Simulation summary

[PBE0-D3(BJ)//ωB97X-D3(BJ)] the gas-phase dissociative electron attachment e⁻ + GaI3 → GaI2⁻ + I (remark: not checked against measurements): thermodynamic energy threshold E_thr at 0 K = -0.30 eV
[HSE06 on r²SCAN geometries] amorphous multicomponent oxide with In, Ga and Zn cations in a mole ratio of 2:1:1, O atom (bonded to 1 In, 1 Ga and 1 Zn at 1.81 to 2.09 Å), defect-free, quenched sample 2 (remark: such values missed their lab check; a learned potential made the glass): oxygen-17 quadrupolar coupling C_Q = 6.10 MHz
[RPBE//r²SCAN+rVV10] (100) surface of HfF4, reaction HfBr2* + F* + SiBr4(g) → HfBr3* + SiFBr3(g) at a top Hf atom (originally bonded to 6 F), 1.52 nm² cell (remark: not checked against measurements; a state may be metastable): reaction energy of ligand uptake = 0.47 eV
[r²SCAN+rVV10] H-covered Ge(001)-2×1, strained by +1.5% in its plane, reaction H* + H* → H2(g) (recombinative desorption) with one atom from each of two neighbouring top atoms that aren't dimerised (GeH-H and GeH-H), 2.64 nm² cell: TS distance between the two H atoms that become bonded = 0.76 angstrom, TS bond length of the shorter of the two Ge–H bonds that are cleaved = 2.59 angstrom, TS bond length of the longer of the two Ge–H bonds that are cleaved = 2.59 angstrom, νi(TS), lower bound = 303 cm⁻¹
[r2SCAN] Ru [P6_3/mmc], Ag diffusion by exchange with a vacancy, on Ru's site, paired with a vacancy of Ru (remark: this method missed its lab check on differences between solutes): intrinsic diffusion activation energy (equilibrium vacancies) = 4.71 eV, activation energy for diffusion with a frozen-in vacancy concentration = 1.89 eV
[r²SCAN + transition-state theory] H_i in a-In-Ga-O (In:Ga = 1:1), 180-atom sample no. 8 (remark: a learned potential made the glass; the activation energy is too high, to judge by measurements): log₁₀(D / cm² s⁻¹) in charge state +1 at 100 °C = -20.5, log₁₀(D / cm² s⁻¹) in charge state +1 at 200 °C = -16.3, log₁₀(D / cm² s⁻¹) in charge state +1 at 300 °C = -13.6, log₁₀(D / cm² s⁻¹) in charge state +1 at 400 °C = -11.7
[CCSD(T)//ωB97X-D3(BJ)] gas-phase dissociative ionization e⁻ + nBuNH2 → nPr + CH2NH2⁺ + 2 e⁻, parent molecule: butylamine: thermodynamic energy threshold E_thr at 0 K = 9.69 eV
[HSE06 on r²SCAN+rVV10 geometries] 3-layer MoS2 slab with the stacking sequence AbA BcB AbA, sites lettered from the bottom, anions in capitals (remark: not checked against measurements): zone-center VBM energy with the top-side vacuum level set to zero = -5.796 eV, layer-projected weight of the valence band maximum (VBM) on layer 1 from the bottom = 20 %, layer-projected weight of the valence band maximum (VBM) on layer 2 from the bottom = 60 %, layer-projected weight of the valence band maximum (VBM) on layer 3 from the bottom = 20 %, EC(K) − E_vac,top = -4.216 eV, proportion of the conduction-band-edge state localised in layer 1 from the bottom = 50 %
[PBEsol] carbon migration along a Σ5 [001](310) symmetric tilt grain boundary of bcc-Mo (remark: the same calculation in r2SCAN missed its lab check): activation energy for diffusion along [001] (including any defect formation energy) = 1.68 eV, activation energy for diffusion along [1-30] (including any defect formation energy) = 1.68 eV, change in diffusion activation energy from bulk to boundary (direction of lowest activation energy) = 0.34 eV, effective boundary activation energy with segregation, Qgb + E_seg, minus the bulk activation energy (lowest-Q direction) = -2.01 eV
[r²SCAN+rVV10] amorphous HfO2 with 6.7 OH per 100 Å² of surface, reaction O-H* + HfCp(NMe2)3 → O-Hf(C5H5)(NMe2)2* + HNMe2 (HfCp(NMe2)3 = (cyclopentadienyl)tris(dimethylamido)hafnium) at a full inhibitor layer of 3-hexyne (bound by hexyne + H* → C6H11*; 2.5 per nm²), 1.19 nm² cell (remark: not checked against measurements; a surface atom is drawn up, over an unknown barrier; one patch of a glass that a learned potential made): final-state energy with products adsorbed, relative to reactants at infinite separation = 0.50 eV, net reaction energy with reactants and products at infinite separation = 0.14 eV
[ωB97M-V//ωB97X-D3(BJ)] the gas-phase dissociative electron attachment e⁻ + SiOCl2 → SiCl2 + O⁻ (remark: not checked against measurements): thermodynamic energy threshold E_thr at 0 K = 3.88 eV
[DD-PBE0] H interstitial in amorphous In-Ga-Zn-O (In:Ga:Zn = 10:1:1), 177-atom sample no. 7, Fermi level at the conduction band minimum, against ½H2 (remark: a learned potential made the glass; not checked against measurements; includes a lasting rearrangement of the glass): formation energy at the energetically preferred site for a hydroxyl beside a pair of trapped electrons, net charge -1 = -0.49 eV
[r²SCAN with semicore states] amorphous In-Ga-Zn oxide (In:Ga:Zn = 4:2:3), Ga atom (bonded to 4 O at 1.82 to 1.85 Å), defect-free, quenched sample 2 (remark: such values missed their lab check; a learned potential made the glass): nuclear quadrupole coupling constant C_Q of ⁷¹Ga = 7.4 MHz
[r2SCAN] amorphous InGaZnO4 cooled from the melt at 3 K/ps, Zn atom (bonded to 4 O; 3.14 Å from the defect) at interstitial H (charge +1; as a hydroxyl; nearest metals Ga at 2.5 Å, Zn at 2.7 Å, Zn at 2.7 Å, In at 2.8 Å and Zn at 2.8 Å) (remark: such values missed their lab check; a learned potential made the glass): ⁶⁷Zn quadrupole coupling constant (C_Q) = -11.0 MHz, quadrupole asymmetry parameter η = 0.67
[r²SCAN+rVV10] polar orthorhombic HfO2 (space group 29) with cation-site Al at 6.25% and compensating O vacancies on 1.56% of the O sublattice, (001) film at -3% biaxial strain, one quasi-random Hf30Al2O63 cell, single domain, axis 1 the long one and 3 along the polarization as counted from fluorite (remark: not checked against measurements): clamped-film piezoelectric coefficient d33,f along the film normal = -0.20 pm/V
[ωB97M-V/SMD//B3LYP-D4] aqueous Si–N cleavage of the Si(NH2)2(OH)-NHSiH3 cluster model of SiN_x with water as the reactant and NH3 as the promoter, 3 further explicit waters, etchant at 1 mol/L, associative path (remark: this method missed its lab check): reactant-complex free energy at 25 °C, referenced to the free reactants = 28.7 kJ/mol, ΔG at 25 °C from the separated reactants to the first transition state (Si–O bond formation with hydrogen transfer) = 57.4 kJ/mol, ΔG(INT1, adduct) at 25 °C relative to separated reactants = 55.0 kJ/mol, ΔG(IM2) relative to isolated reactants (adduct, T = 25 °C) = -1.6 kJ/mol, Gibbs free energy of TS3 (H transfer) relative to the separated reactants at 25 °C = 42.9 kJ/mol, free energy of adduct intermediate IM3 with respect to the isolated reactants at 25 °C = 42.3 kJ/mol
[r²SCAN-D4//rev-vdW-DF2] solid Ru(C5Me5)(C5H7N2) (C5H7N2 has SMILES Cc1cc(C)[n-]n1), molecular crystal, space group P212121, 4 formula units per primitive cell (remark: the same calculation in rev-vdW-DF2 missed its lab check on differences between like compounds): static-lattice sublimation energy = 110.2 kJ/mol, sublimation enthalpy ΔH_sub at 298 K = 103.6 kJ/mol, change in D4 dispersion energy on sublimation (static, gas minus crystal) = 65.6 kJ/mol
[PBE0-D3(BJ)//ωB97X-D3(BJ)] the gas-phase silylation CuCl + SiH2Cl2 → Cu(SiHCl2) + HCl (remark: not checked against measurements): enthalpy barrier at 298 K with respect to the free reactants on the singlet potential energy surface = 66.9 kJ/mol
[r2SCAN] polar orthorhombic (space group No. 29) Hf0.5Zr0.5O2 co-substituted with Y (3.12% of cation sites) and Ga (3.12% of cation sites) plus compensating O-site vacancies (1.56% of O sites), stress-free, one quasi-random Hf15Zr15YGaO63 cell: ⟨ε^S⟩, static relative permittivity = 24.3, static dielectric tensor component ε11 at fixed strain, with 1 along the long axis a = 20.7, static dielectric constant along b at fixed strain = 25.5, clamped static relative permittivity along the polar axis c = 26.8
[r²SCAN + a Boltzmann size-effect model] CaAg2Ge2 [I4/mmm], (001) top surface, current along [100], single crystal with fully diffuse surfaces (remark: not checked against measurements; its bulk resistivity comes from a calculation that missed its lab check): film resistivity ρ at t = 5 nm, T = 295 K = 29.8 micro-ohm cm, film resistivity ρ at t = 10 nm, T = 295 K = 22.8 micro-ohm cm, film resistivity ρ at t = 20 nm, T = 295 K = 18.5 micro-ohm cm
[r²SCAN+rVV10] glassy Al3O3N, one He atom, at one cell's bottleneck, in a ring of 4 Al, 1 N and 3 O atoms, centred 0.97 Å from the nearest atom of the undisturbed glass, closest contact He to O 1.87 Å (remark: not checked against measurements; a learned potential made the glass; bonds of the glass change): activation energy for permeation, from the gas phase to the top of the easiest path through the glass = 2.20 eV, ETS − E_min for diffusion (TS: highest point of the easiest path through the glass, min: lowest-energy site) = 1.86 eV, ZPE correction to the activation energy of permeation = 0.08 eV
[ωB97X-D3(BJ)] gas-phase formation of SiH2ClN(CH3)2 and H2 from SiH3N(CH3)2 and HCl by protonolysis: d(Si–Cl) of the new bond in the first product = 2.07 angstrom, MBO(Si–Cl) for the new bond in the first product = 1.11, q_Hirshfeld(Si) in product 1 = 0.36 e, interatomic distance for the second product's new H-H bond = 0.76 angstrom, second-product Mayer bond order for the new H-H bond = 1.00
[HSE06 (relaxed in HSE06)] substitutional F on the O site in amorphous In-Ga-O (In:Ga = 1:5), mean over sites, Fermi level at the conduction band minimum, against ½F2 and ½O2 (remark: a learned potential made the glass; not checked against measurements): ΔEf (charge +1) = -0.08 eV
[scalar-relativistic LDA] isolated neutral Mg–Y atom pair, lowest electronic state found, relative to the separate atoms (remark: not checked against measurements): pair interaction energy at an interatomic distance of 0.5 Å = 967.2 eV, pair interaction energy at an interatomic distance of 0.6 Å = 546.0 eV, pair interaction energy at an interatomic distance of 0.7 Å = 322.7 eV, pair interaction energy at an interatomic distance of 0.8 Å = 204.3 eV, pair interaction energy at an interatomic distance of 0.9 Å = 137.4 eV, pair interaction energy at an interatomic distance of 1 Å = 95.77 eV
[r²SCAN+rVV10] MoF6 adsorbed on TiN(111) with a full monolayer of O at the next N lattice sites and 1/3 ML H bonded to the O, coverage 1.08 per nm², intact (remark: an idealized termination; a bond of the surface opens): surface preparation energy (distortion to the adsorption geometry) = 4.00 eV, adsorbate deformation energy = 2.42 eV, interaction energy between the deformed adsorbate and the deformed surface = -8.54 eV, dispersion component of the adsorption energy from the nonlocal correlation functional = -0.19 eV
[r²SCAN with HSE06 band edges] cuprite (Cu2O), Co interstitial defect (Co_i), with the pure elements as reservoirs (remark: a lower state may be missing; not checked against measurements): E_form (EF at midgap) = 2.18 eV, equilibrium charge state for a mid-gap Fermi level = 1 e
[r2SCAN] BaPd5 intermetallic [P6/mmm], r2SCAN structure: average Fermi velocity = 4.06 ×10⁵ m/s
[r²SCAN+rVV10//rev-vdW-DF2] the reaction CHCHCHCHCCHC* → CCHCHCHCCHC* + H* on Ir(111) (remark: the same calculation in rev-vdW-DF2 missed its lab check): ETS − EIS, with the adsorbed reactant as initial state = 0.43 eV
[r²SCAN ΔSCF on r²SCAN+rVV10 geometries] a-SiO2 functionalized with OH at 4.1 groups/nm², O atom (in C2H4O; bonded to C, and to Si of the surface; accepting an H bond from O) of reacted MeCHO (inserted into a surface Si-O bond), coverage 0.69 per nm² (remark: its lab check passed, but had no case like this; one small patch, and a learned potential made the glass; the surface is metastable, as it has a lower form; other products may be lower): EB(O 1s) (adsorbate-free surface E_vac = 0, calibrated to one experimental line) = 538.38 eV, O 1s binding energy shift relative to the substrate peak = 0.17 eV, initial-state contribution to the substrate-referenced oxygen 1s binding-energy shift = 0.23 eV, screening component of the substrate-referenced oxygen 1s binding-energy shift = -0.06 eV
[transition-state theory on r²SCAN+rVV10] amorphous Si3N4 with 4.3 NH2 and 4.3 NH per 100 Å² of surface, reaction N-H* + Ru(tmm)(CO)3 → N-Ru(CO)3(tmm·H)* (Ru(tmm)(CO)3 = tricarbonyl(trimethylenemethane)ruthenium) at a full inhibitor layer of butyltrihydroxysilane (bound by Si(nBu)(OH)3 + NH2* → SiC4H11O3* + NH3; 3.4 per nm²), less one molecule per cell,, 1.16 nm² cell, gas at 10 Pa (remark: not checked against measurements; its edge-sharing tetrahedra may be unusually reactive; one patch of a glass that a learned potential made; the product can fall back, so it assumes a further step that takes 1 s; the reference layer relaxed to a lower form; the slab has a lower form; with estimated vibrations): log10 of the net turnover frequency in s⁻¹ at 150 °C, neglecting competing reactions = -21.2, log10 of the net turnover frequency in s⁻¹ at 250 °C, neglecting competing reactions = -19.7, log10 of the net turnover frequency in s⁻¹ at 350 °C, neglecting competing reactions = -18.7
[r²SCAN + Boltzmann transport] bcc W(110) with one adsorbed O atom per cell, 114 Å² surface cell (remark: this method missed its lab check): 1 - p (0 for a specular surface) = 0.231, one surface's contribution to (ρ − ρ0)d in a thick film, averaged over all current directions = 3.37 μΩ cm nm, (ρ − ρ_bulk)·d per surface of a thick film, current parallel to [001] = 3.93 μΩ cm nm, (ρ − ρ_bulk)·d per surface of a thick film, current parallel to [1-10] = 2.80 μΩ cm nm, σd (diffuse scattering, per defect) = 21.7 Å², increase in ρt over the clean surface, normalized to 1 defect per nm² = 3.15 μΩ cm nm
[r²SCAN+rVV10] tetragonal (P42/nmc) ZrO2 with Y on 6.25% of the cation sites and compensating vacancies on 1.56% of the O sites, stress-free, one quasi-random Zr30Y2O63 cell (remark: this method missed its lab check): ⟨ε^S⟩, static relative permittivity = 40.9, lowest principal static dielectric constant at constant strain = 20.8, intermediate principal low-frequency dielectric constant at constant strain, ionic plus electronic = 50.4, largest principal static dielectric constant at fixed strain = 51.4